Computed values

formula, symmetry, functional, CBM effective mass [m0]
Li₂Fe(PO₄)₂, P1̄, r2SCAN+U, 12.00
Na₂UZrN₄, P2/m, r2SCAN meta-GGA, 2.30
potassium germanide (KGe), I4₁/acd, r2SCAN meta-GGA, 0.38
MgRh₂SnO₆, R3, r2SCAN meta-GGA, 1.60
Cu₂GaAlO₄, P3̄m1, r2SCAN meta-GGA, 0.59
CeZnAsN, R3̄m, r2SCAN meta-GGA, 3.80
Rb₃PdH₅, P4/mbm, r2SCAN meta-GGA, 1.30
GdTbAg₂Te₄, Cmm2, r2SCAN+rVV10, 0.58
KIn(BF₄)₂, P3̄, r2SCAN meta-GGA, 0.90
Ra2YO3Cl, P4/nmm, r2SCAN meta-GGA, 0.50
monoclinic potassium gadolinium tungstate, -, r2SCAN meta-GGA, 3.10
Rb3Ca2HgF9, P-3m1, r2SCAN meta-GGA, 1.10
C7H9FN2O2, P-1, r2SCAN+rVV10, 2.80
Tl2TiI2Br4, I4/mmm, r2SCAN+rVV10, 2.10
C₆H₈BKN₄, Cmc2₁, r2SCAN+rVV10, 2.10
trigallium heptachloride (Ga₃Cl₇), Pna2₁, r2SCAN+rVV10, 2.70
C₂H₄N₈O₂Rb₂, P2₁/c, r2SCAN+rVV10, 6.30
tetragonal barium tungstate, -, r2SCAN meta-GGA, 2.60
Gd₂Pd₂O₇ pyrochlore, -, r2SCAN meta-GGA, 1.10
La₂MnO₆, C2/c, r2SCAN+U, 9.40
Tl2BaP4O12, I-4, r2SCAN meta-GGA, 1.70
Bi₂Sb₂Te₃Se₃, R3m, r2SCAN+rVV10, 0.23
Cs₂BaPb₂Se₄, C2/m, r2SCAN+rVV10, 0.38
Y₃AuS₆, P1̄, r2SCAN meta-GGA, 0.81
C28H28MnN6O12, P-1, r2SCAN+rVV10, 7.40
MnAt₂O₆, P2₁, r2SCAN+U, 1.10
TlGeBrF₂, P2₁/m, r2SCAN+rVV10, 0.63
MgMnSi4O10, P4/ncc, r2SCAN+U, 0.66
Rb₂LiCuH₄, Fddd, r2SCAN meta-GGA, 0.46
C₃₄H₂₂N₂S₆, P1̄, r2SCAN+rVV10, 1.80
neodymium arsenate (NdAsO₄), P2₁/c, r2SCAN meta-GGA, 0.49
ScIn(BO₃)₂, R3̄, r2SCAN meta-GGA, 0.75